Simulation summary

| crystal | symmetry | system | method | ΔH$_{f}$ [eV atom⁻¹] |
|---|---|---|---|---|
| AuGaTe2 | Ibam | sheet, 1 layer | rev-vdW-DF2 | -0.05 |
| TiSi$_{3}$C$_{4}$ | Cm, No. 8 | - | PET-OMat-S+D3(BJ) (machine-learned potential) | -0.15 |